With DFT-r2SCAN, we obtain for the interface between Os3Pd and amorphous ZrO2 (remark: a learned potential made the glass; this method failed a lab check: effective work function on HfO₂) an EWF of 4.512 eV.

With DFT-r2SCAN, we obtain for Cr3Mg on amorphous HfO2 (remark: a learned potential made the glass; this method failed a lab check: effective work function on HfO₂) an EWF of 3.267 eV.

With DFT-r2SCAN, we obtain for crystalline MoTaN2 on amorphous ZrO2 with 2 O/nm² between them (remark: a learned potential made the glass; this method failed its lab check) an EWF of 4.012 eV.

Calculations on crystalline MoNi on amorphous Al2O3 with 2 O/nm² between them with DFT-r2SCAN (remark: a learned potential made the glass; this method failed its lab check) yield an EWF of 4.459 eV.

Calculations on the interface between crystalline Ir3Ta and amorphous HfO2, with 7 O/nm² at the interface with DFT-r2SCAN (remark: a learned potential made the glass; this method failed its lab check) yield an EWF of 5.246 eV.

Calculations on crystalline Hf3Ta on amorphous HfO2 with 7 O/nm² between them with DFT-r2SCAN (remark: a learned potential made the glass; this method failed its lab check) yield an EWF of 3.528 eV.

Calculations on the interface between La3Co and amorphous HfO2 with DFT-r2SCAN (remark: a learned potential made the glass; this method failed a lab check: effective work function on HfO₂) yield an EWF of 3.222 eV.

Calculations on crystalline Nb on amorphous ZrO2 with 4.5 O/nm² between them with DFT-r2SCAN (remark: a learned potential made the glass; this method failed its lab check) yield an EWF of 3.729 eV.